Within r2SCAN, O segregated at the Σ5 (310)[001] symmetric tilt grain boundary in fcc Au (one solute atom per 0.54 nm²) (remark: not checked against measurements; may depend strongly on the coverage) is found to have a free-surface segregation energy from an interstitial site in bulk Au (negative if bound) (solute at its most stable site on either fracture surface) of -1.47 eV.

Within HSE06, Na substituting for In in bixbyite In₂O₃ (space group Ia-3) (on the In site with 6 O neighbours at a mean 2.18 Å, net spin 1 μB at charge -1 and 0 μB at charge -2) (remark: one charge is never the lowest (negative U); from an extrapolated curve; such values missed their lab check) is found to have a relaxation energy (charge -1, from the geometry of charge -2) of 0.84 eV and a Huang Rhys factor (charge -1, from the geometry of charge -2) of 28.

Within r2SCAN+rVV10//rev-vdW-DF2, Pt(CH3)2Cp adsorbed on Pt(111) (remark: the same calculation in rev-vdW-DF2 missed its lab check; an adsorbate's ring lies on the surface, and has nearly left its metal) is found to have a formation energy (against Pt(s), CH4(g) and H2(g)) of 5.98 eV.

Within ωB97M-V/C-PCM//B3LYP-D4, Si–Ge oxidation by ClO⁻(aq) in SiGe modeled as the SiH(GeH₃)(OH)-GeH₃ cluster (3 further explicit waters, etchant at 1 mol/L, one-step oxidation) (remark: this method missed its lab check; only the oxidant's O transfer was searched, and its Cl transfer may be much faster; ωB97M-V's barriers for Ge and SiGe are far above those from measured etch rates) is found to have a Gibbs energy barrier at 25 °C (largest rise from the reactants or any minimum reached first) of 36.6 kJ/mol and a log10 of the Eyring rate per bond in s⁻¹ (25 °C, 1 mol/L of etchant) of 6.4.

Within LAK on r2SCAN geometries, an O atom (bonded to 1 In, 2 Ga and 1 Zn; 3.13 Å from the defect) at interstitial H (charge -1; as H on metal; nearest metals In at 1.8 Å, Ga at 1.9 Å, Ga at 2.7 Å, Ga at 3.2 Å and In at 3.2 Å) in a-InGaZnO (In:Ga:Zn = 2:1:1) (remark: such values missed their lab check; a learned potential made the glass; the structure isn't a minimum in HSE06; usually not the lowest form at this charge; includes a lasting rearrangement of the glass) is found to have a quadrupole coupling C_Q of ¹⁷O of -2.09 MHz.

F absorbed interstitially just beneath the NiSi(010) surface with Ni/Si termination (axes b < a < c, the most weakly bound atom of an adsorbed layer of 10.4 F atoms/nm² (6 per cell), with the others left on the surface, most stable site 2.15 to 4.3 Å deep) was studied in rev-vdW-DF2 (remark: this method missed its lab check on pure metals; a whole plane shifted sideways, so it may depend on the slab's size; metastable, as a structure with a displaced host atom lies lower; reference state: metastable, as a structure with a displaced host atom lies lower), where its energy relative to F on the surface equals 3.58 eV.

A C atom (in C3H9ClSbSeSi; bonded to 3 H and Si; one of 3 alike) of the adsorbed product of the step O-SbCl2* + Se(SiMe3)2 → O-SbCl(Se(SiMe3))* + SiMe3Cl (earlier: SbCl3 binds at O-H and loses Cl as HCl) on α-cristobalite SiO2(101) with 4.9 single silanols per nm² (coverage 0.61 per nm²) was studied in PBEsol ΔSCF on r2SCAN+rVV10 geometries (remark: its lab check passed, but had no case like this; the product may have lower forms; less sure, as electrons probably drifted into a level that the hole pulls down), where its core-level C 1s binding energy (from the vacuum level of the adsorbate-free surface, calibrated to one measured line) equals 289.53 eV.

Tc substituting for Cd in zinc-blende CdTe (net spin 4 μB at charge +1 and 5 μB at charge 0) was studied in HSE06 (remark: the spin is unsure), where its mass-weighted displacement ΔQ between the charge states (+1/0) equals 6.41 amu^½ Å and its largest displacement of an atom between the charge states (+1/0) equals 0.18 Å.

the aqueous cleavage of the Ti-N bond of Ti(NH2)3-NHTi(NH2)3 (a cluster model of a nitrogen-rich nitride of Ti) by HCl (3 further explicit waters, etchant at 1 mol/L, its parts already together, direct path with no adduct) was studied in ωB97M-V/SMD//B3LYP-D4 (remark: this method missed its lab check; includes the metal's uptake of water; the metal may hold too few waters; forms with a further bridge, which can be much lower, were left out), where its Gibbs energy of the reactant complex relative to the separated reactants (25 °C) equals -439.3 kJ/mol, its Gibbs energy of the transition state relative to the separated reactants (Ti-N breaks, 25 °C) equals -367.7 kJ/mol and its Gibbs energy of the product complex relative to the separated reactants (25 °C) equals -416.3 kJ/mol.

Within rev-vdW-DF2, the band of the free N-H stretch of hydrogen-bonded NH2 bonded to Hf and Si (the higher in wavenumber of 2 such; one mode per cell) at the reacting site after the step N-HfCl(NH2)2* + NH3 → N-Hf(NH2)3* + HCl (earlier: HfCl4 binds at N-H and loses Cl as HCl, then NH3 replaces the grafted group's Cl with NH2, releasing HCl (twice)) on β-Si₃N₄(0001) with 6.0 NH₂/nm² and 6.0 NH/nm² (1.5 nm² cell) (remark: the product may have lower forms) is found to have a mean length of the stretching bonds of 1.021 Å.

Within LDA, polar orthorhombic (Pca21) ZrO2 with Ba on 3.12% of the cation sites and W on 3.12% of the cation sites (stress-free, one quasi-random Zr30BaWO64 cell, uniform polarization reversal with oxygen crossing the cation planes, through Pbcm) (remark: not checked against measurements) is found to have a switching barrier of 118.7 meV per formula unit, an energy of the reversed state relative to the start, with the dopants left in place of -0.6 meV per formula unit and a spontaneous polarization (half the charge switched along c) of 66.0 μC/cm².

gaseous BCl2(OtBu) (name: (tert-butoxy)dichloroborane) was studied in CCSD(T)//ωB97X-D3(BJ) (remark: not checked against measurements; the ion is at best metastable; a dipole-bound anion wouldn't show in this basis), where its adiabatic electron affinity equals -0.29 eV.

Within PBEsol, a complex of substitutional P and substitutional Al in diamond-cubic Ge (at the measured lattice, charge 0, C3v symmetry, local vibrational mode: the highest of 3, shared by the defect's Al and P) is found to have a harmonic wavenumber (64-site cell, one k-point) of 396 cm-1.

a single Nb adatom on bare GaN(10-10) was studied in transition-state theory on r2SCAN+rVV10 (remark: this method missed its lab check on barriers; the adatom is metastable, as it's lower once it enters or rearranges the surface; assumes that the spin changes freely along the path), where its rate per path of hopping in the second easiest direction (25 °C) equals 2.8e-40 s⁻¹, its rate per path of hopping in the second easiest direction (100 °C) equals 1.4e-29 s⁻¹, its rate per path of hopping in the second easiest direction (250 °C) equals 2.2e-17 s⁻¹ and its rate per path of hopping in the second easiest direction (400 °C) equals 1.3e-10 s⁻¹.

Within LDA on r2SCAN+rVV10 geometries, a zero-bias MIM junction of FE HfO₂(001) (Pca2_1) with W(110) on both sides (8 cation planes thick, bcc W strained to fit the film, abrupt single-domain model, polarization counted from cubic fluorite, with 1/2 O removed and 1/2 N added for each outermost cation at its top interface, polarized toward the top interface) (remark: not checked against measurements; includes any change in the interface's reconstruction) is found to have an energy change from the stoichiometric interface (relative to O2 and N2 at 0 K, uncorrected) of 2.04 eV per O replaced.

Within HSE06 on r2SCAN geometries, an O atom (bonded to 3 In and 1 Zn at 2.00 to 2.31 Å) in amorphous indium zinc oxide with an atomic In:Zn ratio of 1:1 (defect-free, quenched sample 6) (remark: such values missed their lab check; a learned potential made the glass; the sign means little, as η is near 1) is found to have a quadrupole coupling C_Q of ¹⁷O of -3.15 MHz.